Calculated properties

r2SCAN run on TiSi3C4 (Cm) finished: V/N = 11 Å³ per atom
PBEsol run on CuRh2 (P-3m1) finished: V/N = 13 Å³ per atom